PBE+D3(BJ) run on TaMoS2Se2 in R3m, Sb substituting for Se (next to 3 Mo), 1 in 8 (remark: doubtful) finished: density of electronic states g(E) within roughly 0.4 eV on either side of the Fermi level = 0.466 states/eV per atom